harmonic transition-state theory on rev-vdW-DF2 gives Ru(acac)2(CO)2* -> Ru(CH3C(O)CHC(CH2)O)(acac)(CO)2* + H* on Ru(0001), Si precoverage 12.6 per nm² (1.59 nm² cell, acac: acetylacetonate) (remark: this method missed its lab check on clean surfaces' barriers; the layer has a lower arrangement that the search missed; the search may have missed a lower arrangement of the layer; DFT didn't follow the whole path; may be too fast, as any rise to the separated fragments isn't counted) a log10 of the reaction probability per collision from the gas (300 °C) of -5.2.